DFT results

Task: estimate the r2SCAN meta-GGA result for URu₂B₂C (I4/mmm, tetragonal).
Answer: formation energy -0.3 eV/atom

Q: What does r2SCAN meta-GGA give for Ir₂Al₃ (P3̄m1, trigonal)?
A: The formation energy is -0.9 eV/atom.